With r2SCAN meta-GGA, we obtain for CdPdZrMg (space group F-43m, No. 216) a mean atomic volume of 18.8 Å3/atom. Calculations on TiHfN (space group P4/nmm, No. 129) (lattice fixed to that of HfCrN) with r2SCAN meta-GGA yield a calculated Eg of 0.00 eV. With revTPSS, we obtain for MoRbO3Cl (space group P21/m, No. 11) (remark: doubtful: the gap is so narrow that the bands may be crossed or inverted) a calculated Eg of 0.11 eV. Calculations on Ca3ScNSb2 (space group Immm) with GGA-PBEsol yield a DOS within ~0.2 eV of EF of 0.036 states/eV per atom. Calculations on Hf2CAs (space group P63/mmc, No. 194) with vdW-DF-cx yield a ΔHf of -1.06 eV per atom. With MACE-MPA-0 (machine-learned potential), we obtain for Mn2YB2 (space group I4/mmm, No. 139) a softest optical mode frequency at q = 0 (negative if unstable) of 163.6 cm⁻¹. With r2SCAN meta-GGA, we obtain for LaZn3Al (space group I4mm) (at 8 GPa) a lattice parameter a of 4.220 Å, a c lattice constant of 10.15 Å, a mass per unit volume of 6.652 g/cm³, a mean distance to the closest neighbouring atom of 2.609 Å, a shortest Al–X distance (X in the first shell) of 2.437 Å and a longest Al–X distance (X = first-shell neighbor) of 2.501 Å. With r2SCAN+rVV10, we obtain for Mn2PbF6 (space group P-31m, No. 162) (lattice fixed to that of PbCo2F6) a magnetization M of 1.11 Bohr magnetons per atom.